DFT results

Task: estimate the HSE06 on r2SCAN geometries result for an O atom (bonded to 3 Ga; to 1 In and 2 Ga without the defect; 3.91 Å from the defect) at an O vacancy holding one H (charge -1; as H on metal; the missing O was bonded to 3 In and 1 Ga; nearest metals Ga at 1.8 Å, In at 2.2 Å, In at 2.4 Å, In at 2.7 Å and Ga at 2.8 Å) in amorphous indium-gallium oxide (1:2 In:Ga) (remark: such values missed their lab check; a learned potential made the glass; metals trap two of the electrons, and in HSE06 such forms are almost never as stable as charge +1; includes a lasting rearrangement of the glass).
Answer: quadrupole coupling C_Q of ¹⁷O 5.93 MHz

Q: What does r2SCAN meta-GGA give for an O atom (bonded to 2 In and 1 Ga; 2.85 Å from the defect) at interstitial H (charge -1; as a hydroxyl; nearest metals Ga at 2.3 Å, Ga at 2.5 Å, In at 2.6 Å, Ga at 2.6 Å and In at 2.9 Å) in amorphous indium-gallium oxide (1:1 In:Ga) (remark: such values missed their lab check; a learned potential made the glass; metals trap two of the electrons, and in HSE06 such forms are almost never as stable as charge +1; includes a lasting rearrangement of the glass)?
A: The quadrupole coupling C_Q of ¹⁷O is 4.85 MHz and the field-gradient asymmetry η is 0.59.

Q: What does r2SCAN meta-GGA give for an O atom (bonded to 1 In and 3 Zn; 3.43 Å from the defect) at two interstitial H from a split H2 (charge 0; as one H on metal and a hydroxyl; the metals nearest to either H are Zn at 1.7 Å, Zn at 1.8 Å, Ga at 2.3 Å, Zn at 2.5 Å and In at 2.7 Å) in amorphous In-Ga-Zn-O (In:Ga:Zn = 1:3:6) (remark: such values missed their lab check; a learned potential made the glass; the sign means little, as η is near 1)?
A: The quadrupole coupling C_Q of ¹⁷O is -1.67 MHz and the field-gradient asymmetry η is 0.91.

Task: estimate the LAK on r2SCAN geometries result for an O atom (bonded to 1 In, 1 Ga and 1 Zn; 3.78 Å from the defect) at an O vacancy (charge 0; the missing O was bonded to 1 In, 1 Ga and 1 Zn; nearest metals Zn at 1.6 Å, Ga at 1.6 Å, In at 2.2 Å, Ga at 3.2 Å and Ga at 3.7 Å) in amorphous In-Ga-Zn-O (In:Ga:Zn = 3:2:1) (remark: such values missed their lab check; a learned potential made the glass).
Answer: quadrupole coupling C_Q of ¹⁷O 4.48 MHz

Q: What does HSE06 on r2SCAN geometries give for an O atom (bonded to 1 In and 3 Zn; to 2 In and 2 Zn without the defect; 3.62 Å from the defect) at interstitial H (charge -1; as a hydroxyl; nearest metals In at 2.5 Å, In at 2.6 Å, In at 2.8 Å, In at 2.9 Å and In at 3.3 Å) in amorphous indium-zinc oxide (1:2 In:Zn) (remark: such values missed their lab check; a learned potential made the glass; metals trap two of the electrons, and in HSE06 such forms are almost never as stable as charge +1; includes a lasting rearrangement of the glass)?
A: The quadrupole coupling C_Q of ¹⁷O is -2.34 MHz.

Task: estimate the r2SCAN meta-GGA result for an O atom (bonded to 2 Ga and 1 Zn; 2.65 Å from the defect) at an O vacancy holding one H (charge -1; as H on metal; the missing O was bonded to 1 In, 2 Ga and 1 Zn; nearest metals Ga at 1.7 Å, Zn at 2.1 Å, In at 2.3 Å, Ga at 2.6 Å and Ga at 3.4 Å) in amorphous In-Ga-Zn oxide (In:Ga:Zn = 1:4:1) (remark: such values missed their lab check; a learned potential made the glass; metals trap two of the electrons, and in HSE06 such forms are almost never as stable as charge +1; includes a lasting rearrangement of the glass).
Answer: quadrupole coupling C_Q of ¹⁷O 4.82 MHz and field-gradient asymmetry η 0.72

Task: estimate the LAK on r2SCAN geometries result for an O atom (bonded to 2 In and 1 Ga; to 3 In and 1 Ga without the defect; 2.75 Å from the defect) at an O vacancy (charge +2; the missing O was bonded to 2 In, 1 Ga and 1 Zn; nearest metals Ga at 2.1 Å, Zn at 2.4 Å, In at 2.4 Å, In at 2.7 Å and Ga at 3.0 Å) in amorphous In-Ga-Zn-O (In:Ga:Zn = 2:1:2) (remark: such values missed their lab check; a learned potential made the glass; includes a lasting rearrangement of the glass).
Answer: quadrupole coupling C_Q of ¹⁷O 2.96 MHz

Q: What does r2SCAN meta-GGA give for an O atom (bonded to 2 Ga and 1 Zn; 2.66 Å from the defect) at an O vacancy with one H 2.0 Å away (charge -1; as H on metal; the missing O was bonded to 1 In and 2 Ga; the metals nearest to the vacant site are In at 1.5 Å, Ga at 2.0 Å, Ga at 2.6 Å, Zn at 3.3 Å and Ga at 3.4 Å) in amorphous In-Ga-Zn-O (In:Ga:Zn = 2:3:1) (remark: such values missed their lab check; a learned potential made the glass; it may ionize in a larger cell; metals trap two of the electrons, and in HSE06 such forms are almost never as stable as charge +1)?
A: The quadrupole coupling C_Q of ¹⁷O is 5.58 MHz and the field-gradient asymmetry η is 0.44.

Q: What does LAK on r2SCAN geometries give for an O atom (bonded to 2 Ga and 1 Zn; to 1 Ga and 2 Zn without the defect; 3.64 Å from the defect) at an O vacancy holding one H (charge +1; as H on metal; the missing O was bonded to 1 In, 1 Ga and 1 Zn; nearest metals Zn at 1.9 Å, In at 2.2 Å, In at 3.0 Å, Zn at 3.1 Å and Zn at 3.1 Å) in amorphous In-Ga-Zn-O (In:Ga:Zn = 2:1:3) (remark: such values missed their lab check; a learned potential made the glass; includes a lasting rearrangement of the glass)?
A: The quadrupole coupling C_Q of ¹⁷O is 5.39 MHz.

Task: estimate the HSE06 on r2SCAN geometries result for an O atom (bonded to 3 Zn at 1.88 to 1.94 Å) in amorphous gallium-zinc oxide (1:1 Ga:Zn) (defect-free, quenched sample 8) (remark: such values missed their lab check; a learned potential made the glass).
Answer: quadrupole coupling C_Q of ¹⁷O 5.80 MHz

Q: What does LAK on r2SCAN geometries give for an O atom (bonded to 2 In, 1 Ga and 1 Zn; 2.86 Å from the defect) at interstitial H (charge +1; as a hydroxyl; nearest metals Ga at 2.3 Å, In at 2.6 Å, In at 2.8 Å, Ga at 3.1 Å and In at 3.2 Å) in amorphous In-Ga-Zn-O (In:Ga:Zn = 2:1:1) (remark: such values missed their lab check; a learned potential made the glass; includes a lasting rearrangement of the glass)?
A: The quadrupole coupling C_Q of ¹⁷O is 2.53 MHz.

Q: What does HSE06 on r2SCAN geometries give for an O atom (bonded to 4 In; 2.88 Å from the defect) at interstitial H (charge -1; as H on metal; nearest metals In at 1.7 Å, In at 1.8 Å, In at 2.7 Å, Zn at 3.4 Å and Zn at 3.6 Å) in amorphous In-Zn oxide (In:Zn = 5:1) (remark: such values missed their lab check; a learned potential made the glass; usually not the lowest form at this charge)?
A: The quadrupole coupling C_Q of ¹⁷O is 2.01 MHz.